Calculated properties

* oxygen vacancy with incorporated hydrogen near the interface of amorphous HfO2 on amorphous SiO2, model 2, a-HfO2 side of interface 1, d = 1.0 Å: HISS (remark: one site in one model; shallow levels aren't counted; the passivant doesn't stay bonded at the defect; a nearby site is lower; a lower state of another sort isn't counted; its depth differs with its charge) stable charge state at the VBM of amorphous HfO2 3 e, stable charge state at the CBM of amorphous HfO2 1 e